Simulation summary

compound	symmetry	case	theory	result
Ta	Im-3m	Mn on Ta's site	DFT-r2SCAN	partial charge on manganese from Bader analysis -0.65 e; magnetic moment on the Mn atom 0.0 Bohr magnetons; relaxation volume -7.4 Å³; shortest manganese-tantalum distance 2.75 Å
isolated Mn atom on defective free-standing ML 1T-HfS2 (one V_S, upper S sublayer)	-	at the site where it settles coming from above	r²SCAN+rVV10	atoms-in-molecules (AIM) charge on Mn 0.42 e; distance of closest approach between Mn and S atoms 2.41 Å; distance of closest approach between Mn and Hf atoms 2.90 Å
WN	No. 221	Mn hopping between interstitial positions	DFT-r2SCAN	Bader charge of Mn in the lowest-energy configuration 1.42 e; μ(Mn) in the lowest-energy state 1.96 Bohr magnetons; ground-state relaxation volume 6.8 Å³; shortest Mn–N interatomic distance in the most stable configuration 2.00 Å